First-principles data

At the r²SCAN+rVV10 level, the etch step Cl2(g) → Cl (on 1 Al) + Cl (on 1 O), with the surface's Al-O formed (Cl2 breaking its Cl-Cl bond) on unterminated a-Al₂O₃ slab (lateral cell size: 1.11 nm²) (remark: one patch of a glass that a learned potential made; charges from the smooth valence density) shows a Bader charge Q_B (reacting O, TS) of -1.18 e and a Bader charge Q_B (reacting Al, TS) of 2.48 e.